Relaxed structures from a DFT study of Ge on Si's site near the interface of HfO2/SiO2 on Si(001)

They can include metastable forms and reference structures, such as a clean host or a free molecule. Learned potentials proposed many of the starting structures, and made any amorphous part.

A periodic cell (GeH4Hf33O130Si121), relaxed in HSE06:
289
Lattice="10.8885 0 0 0 10.8885 0 1.0762 -0.3654 37.9438" pbc="T T T"
O 2.861 2.717 0.162
O 8.323 8.109 0.218
Si 4.036 3.842 0.295
Si 9.467 9.26 0.269
Si 1.6 1.722 0.426
Si 2.009 7.048 0.375
Si 4.107 9.385 0.426
Si 7.205 6.969 0.503
Si 7.512 1.792 0.58
Si 9.179 3.567 0.623
Si 0.247 8.141 1.544
Si 2.831 0.046 1.622
Si 8.487 0.01 1.715
Si 5.676 2.774 1.662
Si 3.03 5.457 1.716
Si 5.636 8.19 1.746
Si 8.309 5.38 1.802
Si 0.105 2.755 1.856
Si 4.274 1.372 2.979
Si 9.789 6.788 2.994
Si 1.532 9.524 2.998
Si 7.037 9.567 3.045
Si 1.563 4.153 3.066
Si 4.345 6.795 3.124
Si 9.786 1.285 3.192
Si 6.928 4.098 3.16
Si 5.632 0.02 4.379
Si 2.929 2.734 4.37
Si 8.352 2.699 4.431
Si 0.216 5.482 4.433
Si 2.915 8.181 4.378
Si 8.407 8.159 4.362
Si 5.645 5.46 4.531
Si 0.259 10.828 4.49
Si 1.608 1.367 5.779
Si 6.983 1.356 5.772
Si 4.25 4.075 5.794
Si 9.735 4.083 5.764
Si 1.571 6.839 5.771
Si 7.061 6.83 5.795
Si 4.287 9.534 5.753
Si 9.736 9.49 5.787
Si 2.954 0.011 7.145
Si 8.363 -0.01 7.1
Si 0.215 2.721 7.119
Si 5.636 2.722 7.124
Si 8.394 5.441 7.149
Si 2.91 5.466 7.122
Si 0.207 8.151 7.15
Si 5.664 8.184 7.125
Si 4.316 1.371 8.508
Si 9.717 1.354 8.461
Si 1.562 4.109 8.475
Si 6.998 4.075 8.479
Si 4.296 6.803 8.477
Si 9.746 6.799 8.521
Si 1.571 9.523 8.481
Si 7.029 9.54 8.488
Si 11.056 -0.03 9.809
Si 8.345 2.7 9.831
Si 2.954 2.776 9.815
Si 5.649 5.437 9.841
Si 2.953 8.177 9.837
Si 5.697 0.017 9.851
Si 11.099 5.434 9.867
Si 8.37 8.169 9.856
Si 1.56 1.373 11.049
Si 4.317 4.094 11.248
Si 9.68 4.077 11.173
Si 1.585 6.818 11.193
Si 6.992 6.807 11.197
Si 4.356 9.531 11.179
Si 9.705 9.529 11.245
Si 7.029 1.351 11.269
Si 2.971 0.087 12.376
Si 11.049 2.641 12.405
Si 5.676 2.719 12.634
Si 2.964 5.507 12.569
Si 8.34 5.456 12.552
Si 5.686 8.172 12.603
Si 11.11 8.169 12.554
Si 8.332 -0.048 12.676
Si 1.517 4.037 13.662
Si 1.675 9.604 13.712
Si 4.277 1.308 13.913
Si 9.789 1.308 13.914
Si 9.733 6.811 13.909
Si 7.016 4.11 13.999
Si 4.264 6.898 14.007
Si 7.001 9.472 14.127
Si 2.617 2.533 15.026
Si 10.93 5.167 15.039
Si 0.58 0.18 15.144
Si 8.721 2.953 15.166
Si 3.285 8.743 15.164
Si 5.088 10.382 15.206
Si 5.859 5.755 15.283
Si 8.241 7.844 15.436
O 1.571 1.403 15.575
O 9.836 4.07 15.637
O 7.064 6.76 15.718
H 0.825 5.78 16.132
O 3.016 3.409 16.337
O 8.16 2.191 16.499
O 11.244 10.241 16.546
H 5.361 -0.089 16.61
O 2.484 8.577 16.615
O 5.142 5.413 16.702
O 8.894 8.089 16.933
Si 1.307 9.301 17.484
Si 2.585 3.424 17.895
O 6.462 3.542 17.891
Si 7.85 2.716 17.996
O 10.006 5.906 17.978
O 1.058 3.99 18.07
Si 5.316 4.658 18.108
Si 9.776 7.496 18.17
O 11.223 8.207 18.165
O 2.746 1.917 18.428
O 9.212 3.474 18.478
O 3.812 4.25 18.589
Si 10.487 4.494 18.633
O 2.04 10.121 18.667
O 7.457 1.509 18.969
O 5.945 5.567 19.292
Ge 2.11 0.745 19.507
O 9.029 7.763 19.615
O 11.391 1.324 19.864
O 6.647 10.1 19.987
O 10.698 4.737 20.205
Si 7.511 0.57 20.268
O 9.1 0.273 20.486
Si 6.369 5.201 20.812
O 3.045 0.597 20.941
Si 10.373 1.055 21.066
O 7.81 4.555 21.107
Si 9.199 8.004 21.213
Hf 5.988 8.816 21.307
O 5.26 4.181 21.446
O 6.356 6.676 21.506
O 10.353 8.968 21.614
O 7.043 1.24 21.651
O 3.238 5.785 21.687
Hf 9.71 4.487 21.828
O 10.018 2.434 21.919
O 4.144 8.256 21.903
O 7.849 8.567 22.028
O 9.316 6.593 22.063
O 2.84 3.174 22.208
Si 3.876 4.395 22.216
O 1.55 7.731 22.164
O 11.06 0.308 22.331
Si 3.009 7.214 22.388
O 5.427 10.27 22.602
Hf 3.141 1.063 22.85
Hf 0.69 9.261 23.138
O 11.271 4.83 23.157
Hf 7.574 6.651 23.32
O 2.586 9.975 23.317
Hf 6.575 0.873 23.546
O 4.899 1.976 23.608
O 1.569 1.85 23.752
O 6.465 5.032 23.838
O 3.835 4.633 23.868
O 8.849 4.888 23.949
Hf 10.429 1.573 23.959
O 8.396 2.006 24.017
O 3.343 7.235 24.06
O 5.879 7.628 24.052
Hf 4.444 9.208 24.136
Hf 1.836 3.861 24.194
Hf 10.416 6.056 24.739
O 11.451 7.852 24.67
O 10.624 10.637 24.735
O 8.716 7.456 24.786
O 6.206 10.18 24.919
Hf 7.496 3.633 25.027
Hf 5.041 5.944 25.004
O 3.702 0.374 25.074
O 10.989 3.096 25.274
O 1.367 5.511 25.469
O 6.575 1.7 25.555
Hf 4.54 2.222 25.741
O 2.709 3.033 25.907
O 5.584 4.037 25.946
Hf 2.15 7.342 26.017
O 3.705 8.802 26.037
O 6.691 6.292 26.345
O 3.748 6.051 26.519
O 8.604 9.785 26.529
O 9.776 6.016 26.614
Hf 6.821 -0.226 26.773
Hf 8.294 7.599 26.789
Hf 10.521 10.45 26.794
O 1.448 0.795 26.861
O 7.981 3.776 26.923
O 1.274 9.143 26.878
Hf 3.012 10.494 26.919
O 9.922 1.477 27.054
Hf 0.929 2.732 27.17
O 4.687 0.91 27.363
O 6.504 8.839 27.577
Hf 6.505 4.936 27.909
O 9.969 7.95 28.029
O 1.938 6.924 28.075
O 7.257 1.156 28.203
O 10.38 3.933 28.214
O 2.234 3.806 28.33
Hf 8.866 2.517 28.392
O 4.904 3.687 28.47
Hf 3.369 5.49 28.5
O 8.019 6.192 28.558
Hf 9.95 5.877 28.755
O 5.21 6.411 28.858
O 2.765 9.74 28.879
O 10.616 10.347 28.874
Hf 0.825 8.53 28.982
Hf 5.592 1.895 29.219
O 0.919 1.885 29.367
O 7.292 3.484 29.423
Hf 5.764 8.349 29.403
O 5.398 10.5 29.662
O 3.725 1.525 29.912
O 11.061 6.953 30.118
Hf 2.352 2.989 30.212
O 9.265 1.888 30.278
O 2.894 5.121 30.385
O 7.372 8.229 30.39
Hf 3.601 10.383 30.533
Hf 10.888 0.501 30.589
O 9.539 4.661 30.773
O 4.407 8.499 30.906
O 0.901 9.374 30.889
O 5.852 2.505 31.258
Hf 7.926 3.256 31.411
O 1.938 0.861 31.614
O 1.063 3.702 31.673
Si 10.583 4.508 31.984
Si 7.713 8.421 31.954
O 3.51 3.402 32.071
O 7.071 4.934 32.103
Hf 11.161 7.877 32.147
O 9.172 7.86 32.205
O 9.879 0.108 32.283
O 2.4 7.227 32.267
O 7.466 9.965 32.335
Si 4.825 2.607 32.524
Hf 2.518 5.202 32.467
O 7.819 1.72 32.643
O 11.244 5.826 32.623
O 3.207 9.853 32.707
O 6.51 7.603 32.773
Si 8.413 0.261 32.936
O 4.242 1.13 32.888
Si 2.735 0.485 33.002
O 4.734 5.968 32.96
Hf 4.057 7.969 32.97
O 9.783 3.602 33.099
Si 6.381 5.954 33.111
O 5.426 3.311 33.864
O 11.183 8.718 33.942
O 1.916 0.788 34.323
O 2.442 5.222 34.427
O 7.188 5.851 34.524
O 8.268 0.077 34.558
Si 9.99 3.442 34.757
O 3.419 7.635 34.826
O 11.513 2.886 35.106
O 3.486 2.525 35.35
O 8.799 2.509 35.275
O 9.629 4.911 35.311
O 9.262 7.461 35.261
Si 5.11 2.787 35.39
Si 2.448 6.471 35.447
Si 10.754 8.139 35.375
O 6.205 1.571 35.527
Si 1.955 1.95 35.463
Si 8.483 6.062 35.492
Si 7.816 1.247 35.573
O 11.831 6.994 35.739
O 5.434 3.787 36.637
O 10.8 9.216 36.619
O 1.87 1.251 36.921
O 2.873 5.902 36.909
O 7.858 6.001 36.988
O 8.151 0.791 37.074
H 10.73 3.62 37.234
H 5.83 9.592 37.16
O 4.098 7.89 37.901

A periodic cell (GeH4Hf33O130Si121, charge -1, net moment 1 μB), relaxed in HSE06:
289
Lattice="10.8885 0 0 0 10.8885 0 1.0762 -0.3654 37.9438" pbc="T T T"
O 2.859 2.715 0.143
O 8.326 8.1 0.199
Si 4.033 3.839 0.312
Si 9.464 9.256 0.287
Si 1.602 1.719 0.441
Si 2.009 7.05 0.397
Si 4.107 9.38 0.448
Si 7.205 6.969 0.52
Si 7.509 1.79 0.606
Si 9.174 3.56 0.645
Si 2.829 0.043 1.638
Si 0.245 8.14 1.562
Si 8.484 0.005 1.733
Si 5.67 2.772 1.679
Si 3.028 5.453 1.732
Si 8.305 5.378 1.818
Si 5.637 8.186 1.765
Si 0.107 2.749 1.87
Si 4.27 1.371 2.998
Si 9.786 6.786 3.012
Si 1.528 9.525 3.016
Si 1.561 4.149 3.084
Si 4.344 6.792 3.143
Si 7.037 9.562 3.067
Si 9.787 1.28 3.208
Si 6.921 4.099 3.177
Si 5.63 0.019 4.391
Si 2.927 2.732 4.384
Si 8.348 2.697 4.434
Si 0.214 5.481 4.446
Si 2.913 8.181 4.386
Si 8.407 8.156 4.377
Si 5.641 5.46 4.546
Si 0.259 10.825 4.505
Si 1.608 1.365 5.793
Si 6.984 1.357 5.781
Si 4.248 4.071 5.808
Si 9.73 4.079 5.771
Si 1.57 6.839 5.78
Si 7.06 6.829 5.809
Si 4.283 9.533 5.763
Si 9.737 9.486 5.801
Si 2.953 0.008 7.148
Si 8.363 -0.01 7.098
Si 0.211 2.721 7.117
Si 5.637 2.719 7.125
Si 8.393 5.438 7.15
Si 2.909 5.466 7.122
Si 5.66 8.184 7.124
Si 0.209 8.147 7.153
Si 4.315 1.369 8.51
Si 9.714 1.355 8.459
Si 1.558 4.109 8.472
Si 6.997 4.072 8.479
Si 4.292 6.804 8.476
Si 9.745 6.796 8.52
Si 1.572 9.52 8.483
Si 7.028 9.54 8.484
Si 5.697 0.014 9.841
Si 11.054 -0.029 9.795
Si 8.344 2.7 9.82
Si 2.951 2.777 9.799
Si 5.646 5.436 9.827
Si 2.954 8.176 9.828
Si 8.368 8.17 9.841
Si 11.097 5.433 9.857
Si 1.558 1.373 11.034
Si 4.314 4.092 11.232
Si 9.679 4.076 11.161
Si 1.585 6.817 11.182
Si 6.991 6.807 11.179
Si 4.358 9.526 11.17
Si 9.702 9.531 11.23
Si 7.03 1.35 11.256
Si 2.971 0.087 12.351
Si 11.048 2.639 12.383
Si 8.341 5.459 12.524
Si 11.107 8.171 12.533
Si 5.674 2.72 12.61
Si 2.964 5.504 12.551
Si 5.686 8.167 12.583
Si 8.333 -0.048 12.657
Si 1.514 4.035 13.645
Si 1.673 9.607 13.692
Si 4.273 1.311 13.89
Si 9.788 1.311 13.898
Si 9.73 6.813 13.887
Si 7.017 4.113 13.97
Si 4.263 6.897 13.99
Si 7 9.47 14.105
Si 2.614 2.531 15.004
Si 10.924 5.167 15.013
Si 0.581 0.185 15.122
Si 8.719 2.962 15.139
Si 3.285 8.745 15.136
Si 5.084 10.381 15.175
Si 5.865 5.753 15.257
Si 8.238 7.843 15.412
O 1.573 1.403 15.574
O 9.833 4.074 15.636
O 7.064 6.76 15.716
H 0.815 5.781 16.112
O 3.02 3.399 16.327
O 8.146 2.211 16.482
O 11.244 10.248 16.535
H 5.357 -0.093 16.582
O 2.486 8.578 16.6
O 5.164 5.39 16.687
O 8.889 8.088 16.923
Si 1.308 9.302 17.459
Si 2.587 3.427 17.878
O 6.454 3.522 17.944
Si 7.853 2.712 17.983
O 10.007 5.91 17.985
O 1.059 3.987 18.066
Si 5.315 4.655 18.098
Si 9.776 7.504 18.151
O 11.223 8.215 18.156
O 2.751 1.928 18.441
O 9.212 3.474 18.478
O 3.807 4.261 18.58
Si 10.487 4.493 18.618
O 2.038 10.118 18.657
O 7.495 1.485 18.952
O 5.935 5.574 19.288
Ge 2.103 0.742 19.488
O 9.036 7.77 19.61
O 11.382 1.314 19.859
O 6.646 10.098 19.989
O 10.698 4.727 20.198
Si 7.514 0.569 20.262
O 9.096 0.259 20.519
Si 6.364 5.198 20.802
O 3.028 0.596 20.936
Si 10.375 1.049 21.068
O 7.806 4.557 21.11
Si 9.2 8.002 21.206
Hf 5.988 8.809 21.297
O 5.258 4.179 21.444
O 6.349 6.67 21.508
O 7.029 1.249 21.638
O 10.347 8.965 21.631
O 3.236 5.785 21.69
Hf 9.711 4.485 21.815
O 10.022 2.43 21.922
O 4.145 8.256 21.913
O 7.845 8.558 22.022
O 9.317 6.589 22.06
O 2.835 3.176 22.208
Si 3.875 4.394 22.214
O 1.55 7.73 22.169
O 11.072 0.308 22.334
Si 3.008 7.213 22.392
O 5.435 10.262 22.598
Hf 3.133 1.062 22.837
Hf 0.69 9.261 23.143
O 11.268 4.827 23.158
Hf 7.573 6.643 23.313
O 2.589 9.974 23.319
Hf 6.573 0.874 23.533
O 4.892 1.969 23.601
O 1.57 1.851 23.756
O 6.463 5.027 23.841
O 3.835 4.63 23.868
Hf 10.43 1.574 23.957
O 8.395 2.003 24.014
O 8.847 4.886 23.952
O 3.342 7.232 24.064
O 5.88 7.622 24.056
Hf 4.448 9.205 24.133
Hf 1.835 3.86 24.194
Hf 10.413 6.055 24.737
O 11.45 7.853 24.674
O 10.624 10.638 24.738
O 8.712 7.453 24.784
O 6.206 10.181 24.916
Hf 7.496 3.63 25.028
Hf 5.04 5.941 25.006
O 3.701 0.371 25.079
O 10.989 3.094 25.276
O 6.572 1.7 25.547
O 1.365 5.511 25.468
Hf 4.537 2.217 25.736
O 2.709 3.033 25.909
O 5.583 4.034 25.949
Hf 2.151 7.341 26.02
O 3.705 8.801 26.037
O 6.689 6.292 26.349
O 3.747 6.049 26.521
O 8.604 9.785 26.529
O 9.776 6.018 26.614
Hf 6.821 -0.222 26.77
Hf 8.295 7.598 26.788
Hf 10.522 10.45 26.798
O 1.45 0.794 26.864
O 7.98 3.776 26.924
O 1.276 9.143 26.882
Hf 3.014 10.493 26.922
O 9.923 1.476 27.059
Hf 0.93 2.732 27.175
O 4.689 0.912 27.363
O 6.501 8.846 27.579
Hf 6.506 4.936 27.913
O 9.97 7.952 28.029
O 1.941 6.926 28.078
O 7.256 1.16 28.2
O 10.38 3.935 28.214
O 2.234 3.808 28.333
Hf 8.867 2.518 28.397
O 4.905 3.694 28.478
Hf 3.371 5.49 28.507
O 8.02 6.195 28.559
Hf 9.951 5.878 28.76
O 5.212 6.416 28.86
O 2.767 9.742 28.885
O 10.617 10.347 28.877
Hf 0.825 8.53 28.988
Hf 5.592 1.898 29.226
O 0.919 1.887 29.368
O 7.295 3.487 29.427
Hf 5.763 8.355 29.407
O 5.401 10.51 29.669
O 3.723 1.529 29.909
O 11.063 6.953 30.117
Hf 2.351 2.992 30.218
O 9.267 1.889 30.279
O 2.893 5.122 30.388
O 7.37 8.233 30.392
Hf 3.603 10.388 30.541
Hf 10.889 0.502 30.595
O 9.542 4.663 30.774
O 4.408 8.505 30.907
O 0.897 9.374 30.893
O 5.85 2.511 31.26
Hf 7.927 3.26 31.421
O 1.937 0.862 31.614
O 1.062 3.702 31.678
Si 10.582 4.509 31.99
Si 7.714 8.421 31.958
O 3.51 3.403 32.073
O 7.069 4.937 32.105
O 9.174 7.857 32.199
Hf 11.163 7.88 32.163
O 9.879 0.112 32.286
O 2.401 7.228 32.27
O 7.471 9.964 32.34
Si 4.825 2.609 32.531
Hf 2.519 5.203 32.48
O 7.817 1.718 32.637
O 11.245 5.828 32.626
O 3.201 9.853 32.708
O 6.511 7.603 32.775
Si 8.414 0.262 32.946
O 4.242 1.126 32.876
Si 2.732 0.487 33.007
O 4.734 5.97 32.962
Hf 4.056 7.97 32.983
O 9.777 3.605 33.1
Si 6.382 5.954 33.12
O 5.425 3.309 33.869
O 11.174 8.724 33.948
O 1.913 0.79 34.323
O 2.448 5.227 34.432
O 7.188 5.852 34.528
O 8.267 0.082 34.564
Si 9.988 3.443 34.767
O 3.416 7.637 34.827
O 11.512 2.887 35.1
O 3.484 2.525 35.338
O 8.792 2.51 35.268
O 9.627 4.915 35.309
O 9.257 7.462 35.255
Si 5.108 2.788 35.404
Si 10.747 8.143 35.387
O 6.202 1.568 35.525
Si 1.954 1.949 35.474
Si 8.48 6.065 35.508
Si 2.447 6.473 35.463
Si 7.815 1.248 35.59
O 11.825 6.991 35.724
O 5.434 3.788 36.642
O 10.803 9.215 36.627
O 1.872 1.248 36.924
O 2.866 5.909 36.92
O 7.855 6.001 36.996
O 8.153 0.798 37.085
H 10.709 3.603 37.244
H 5.829 9.585 37.178
O 4.101 7.886 37.903
